Calculated properties

We ran r²SCAN with HSE06 band edges on 2H-BaNiO3 (remark: only lower bounds) and found that its p-type Fermi-level pinning energy relative to the valence band maximum is 0.94 eV and its depth of the n-type pinning level below EC is 0.01 eV. We ran r²SCAN+rVV10 with HSE06 band edges on AgGa2AsSe2 [I-4m2] and found that its p-type Fermi-level pinning energy relative to the valence band maximum is 0.05 eV and its depth of the n-type pinning level below EC is 0.18 eV. We ran r²SCAN+rVV10 with HSE06 band edges on MoSeS [P-6m2, No. 187] (remark: only lower bounds) and found that its p-type Fermi-level pinning energy relative to the valence band maximum is -1.39 eV and its depth of the n-type pinning level below EC is -1.61 eV. We ran r²SCAN with HSE06 band edges on α-CaSiO3 [C2/c, No. 15] (remark: only lower bounds) and found that its p-type Fermi-level pinning energy relative to the valence band maximum is 1.12 eV. When Sr2MgMoO6 [I4/m, No. 87] is calculated with r²SCAN with HSE06 band edges (remark: only lower bounds), the p-type Fermi-level pinning energy relative to the valence band maximum is 1.77 eV and the depth of the n-type pinning level below EC is -0.82 eV. We ran r²SCAN with HSE06 band edges on Cd4OS3 [Pmn21, No. 31] and found that its p-type Fermi-level pinning energy relative to the valence band maximum is 0.67 eV and its depth of the n-type pinning level below EC is -1.40 eV. When BaSi2P2 [P42mc] is calculated with r²SCAN with HSE06 band edges, the p-type Fermi-level pinning energy relative to the valence band maximum is -0.52 eV and the depth of the n-type pinning level below EC is 0.06 eV.